First-principles data

r2SCAN+D3(BJ) gives BiCsKS₄Sc (space group P2/m, #10) a hole mass (harmonic mean over directions) of 0.821 m_e.

PET-OMat-S (machine-learned potential) gives Al₄Co (space group R3̄m, #166) a lowest optical phonon at the zone centre (negative if imaginary) of 77.18 cm⁻¹.

PBEsol predicts that CdHgMgS₃ (space group Imm2, #44) (remark: doubtful) has a static dielectric constant of 11.4.

WC predicts that MnFeGa2 (space group Fm-3m) (on the lattice of MnFeAl2) has a magnetic moment of 0.69 μB per atom.